[DFT (r2SCAN)] Sc2B3C [P6/mmm], species: O2: energy given off on taking up O2 = 10.49 eV per molecule, mass that the first step takes up as O2 = 8.9 %
[DFT (r2SCAN)] NbP [#194], species: O2: energy given off on taking up O2 = 6.66 eV per molecule, mass that the first step takes up as O2 = 64.6 %